First-principles data

Formula & Case & Theory & Remark & Result \\
\hline
Co(acac)2 adsorbed on bare Cu(111) & coverage 0.67 per nm², intact & vdW-DF2 & the same calculation in r2SCAN+rVV10 missed its lab check & binding energy to the surface (negative if bound) -1.32 eV \\
gaseous Zn(allyl) & name: (allyl)zinc & ωB97X-D3(BJ) & - & shortest centre–ligand Zn–C bond distance 2.077 Å; longest Zn–C distance from the central atom to a ligand 3.762 Å \\
Se-substitutional Pd in freestanding ML 2H-WSe2 & - & HSE06 & a hybrid suits the metal reservoir poorly; a lower bound, as the guest's own compounds aren't counted; not checked against measurements & ΔE_f, neutral charge state, W-rich, Pd supplied by fcc Pd 1.30 eV; ΔE_f, neutral charge state, Se-rich, Pd supplied by fcc Pd 2.27 eV \\
model SiOCH: methylated a-SiO2, 2.8 Si-CH3 nm⁻², 1.4 OH nm⁻² & reaction OH* + HCOOH → O2CH* + H2O, 1.45 nm² cell & r2SCAN+rVV10 & one patch of a glass that a learned potential made; the saddle covers only part of the step; the slab may have a lower form & d_TS(H–O) of the bond formed in the reaction 1.23 Å; d_TS(Si–O) of the bond formed in the reaction 1.88 Å; d_TS(O–H) of the bond cleaved in the reaction 1.17 Å; d_TS(Si–O) of the bond cleaved in the reaction 1.78 Å; lower bound on the imaginary frequency of the transition state 314 cm^-1; zero-point energy difference between the transition state and the separated reactants -0.01 eV \\